{"compound": "4H-carborundum", "space_group": "P6_3mc, no. 186", "system": "H_i–P_Si pair, 4H polytype, charge +1, spin 1/2, on the hexagonal site of Si, about C3v symmetry, nucleus: C with 4 Si at 1.86 to 1.89 Å, 4.36 Å from the atom with the most spin, mean of 3 alike", "method": "hybrid DFT (HSE06)", "remark": "this charge is never the stable one", "isotropic HFCC for ¹³C [MHz]": 16.3, "¹³C anisotropic hyperfine parameter b (A∥ = a + 2b) [MHz]": 2.15, "net unpaired spin inside the atomic Voronoi polyhedron [electrons]": 0.021, "integrated s spin density inside the atomic PAW sphere [electrons]": 0.003, "p-orbital spin population in the atom's PAW sphere [electrons]": 0.011}
{"compound": "diamond (carbon)", "system": "point defect Cl_C, charge 0, spin 3/2, about C2v symmetry, nucleus: C with 4 C at 1.51 to 1.58 Å, 3.2 Å from the atom with the most spin, mean of 4 alike", "method": "PBEsol on HSE06 geometries", "remark": "the ground state is unsure", "isotropic HFCC for ¹³C [MHz]": 10.0, "¹³C anisotropic hyperfine parameter b (A∥ = a + 2b) [MHz]": 0.46, "net unpaired spin inside the atomic Voronoi polyhedron [electrons]": 0.017}